CHCHCHCHC* → CCHCHCHC* + H* on the Al-terminated θ-CuAl$_2$(001) surface / rev-vdW-DF2 (remark: this method missed its lab check) / activation energy from the adsorbed reactant 0.89 eV
Ir(CH$_2$CCH$_2$)(ads) → Ir(ads) + CH$_2$CCH$_2$(ads) on Ir(111) / rev-vdW-DF2 (remark: this method missed its lab check) / activation energy from the adsorbed reactant 0.57 eV
loss of one H atom from adsorbed CH$_2$NHC to the Ru(10$\bar{1}$1) surface, leaving CHNHC* and H* / r2SCAN+rVV10//rev-vdW-DF2 (remark: the same calculation in rev-vdW-DF2 missed its lab check) / activation energy from the adsorbed reactant 0.35 eV
loss of one Br atom from adsorbed AlHBr$_2$ to the Mo(110) surface, leaving AlHBr* and Br* / optB88-vdW//rev-vdW-DF2 (remark: the same calculation in rev-vdW-DF2 missed its lab check; the saddle is mainly another motion than the bond's breaking) / activation energy from the adsorbed reactant 0.04 eV / transition-state energy relative to the gas-phase reactant -2.82 eV
reaction Ti(N(CH3)2)(NH2)(Cp)* → Ti(HN(CH3)2)Cp(NH)* on N/Ti-terminated TiN(100) / rev-vdW-DF2 (remark: this method missed its lab check; further bonds break past the saddle) / activation energy from the adsorbed reactant 1.76 eV
CH2C(CH)N* → CH2C(C)N* + H* on the Si-terminated (10-11) surface of hexagonal MoSi2 / optB88-vdW//rev-vdW-DF2 (remark: the same calculation in rev-vdW-DF2 missed its lab check; the surface itself rearranges; the barrier may be far too high, as the path may not begin at the reactant's lowest pose) / activation energy from the adsorbed reactant 0.97 eV
decomposition of surface-bound CH$_3$CH(CH$_3$)OH to surface-bound CH$_3$CH(CH$_2$)OH and H on Rh(111) with 9.9 coadsorbed CO per nm², 1.01 nm² of surface per periodic cell / r2SCAN+rVV10//rev-vdW-DF2 (remark: the same calculation in rev-vdW-DF2 missed its lab check on clean surfaces' barriers; the slab's lower magnetic state isn't used) / activation energy from the adsorbed reactant 0.75 eV / transition-state energy relative to that on the clean surface, both referenced to the gas phase 0.12 eV
scission of chemisorbed SiClF$_3$ into adsorbed SiF$_3$ and adsorbed Cl on CsCl-type RuSi(110) with Ru/Si termination / rev-vdW-DF2 (remark: this method missed its lab check) / activation energy from the adsorbed reactant 0.59 eV / transition-state energy relative to the gas-phase reactant 0.32 eV
the reaction TaCp2* → Ta(Cp)* + (Cp)* on Si-terminated TaSi2(10-12) / optB88-vdW//rev-vdW-DF2 (remark: the same calculation in rev-vdW-DF2 missed its lab check; the surface itself rearranges; the barrier may be far too high, as the path may not begin at the reactant's lowest pose) / activation energy from the adsorbed reactant 0.41 eV
loss of F from Al(CH$_3$CH(CH$_2$)CH$_3$)F* to form Al(CH$_3$CH(CH$_2$)CH$_3$)* and F* on the mixed Al/Ir termination of IrAl(110) / rev-vdW-DF2 (remark: this method missed its lab check) / activation energy from the adsorbed reactant 0.89 eV
CH$_3$NCCH$_2$* → CH$_2$CNCH$_2$* + H* on the Si-terminated CoSi$_2$(111) surface / r2SCAN+rVV10//rev-vdW-DF2 (remark: the same calculation in rev-vdW-DF2 missed its lab check) / activation energy from the adsorbed reactant 1.58 eV / transition-state energy relative to the gas-phase reactant -1.17 eV
the reaction Al(Me-amd)(CH3)* → Al(CH3)* + Me-amd* on Al/Sc-terminated Al3Sc(111), Me-amd: N,N'-dimethylacetamidinate / r2SCAN+rVV10//rev-vdW-DF2 (remark: the same calculation in rev-vdW-DF2 missed its lab check; DFT didn't follow the whole path) / activation energy from the adsorbed reactant 0.42 eV